| crystal | space group | method | density of states N(E) averaged over approximately EF ± 0.2 eV [states/eV per atom] | mean Fermi speed [10⁵ m/s] | directionally averaged bare plasma frequency [eV] | directionally averaged resistivity–mean free path product [10⁻¹⁶ Ω m²] |
|---|---|---|---|---|---|---|
| CuGaGe | F-43m | r2SCAN meta-GGA | 0.302 | 11.32 | 8.023 | 9.212 |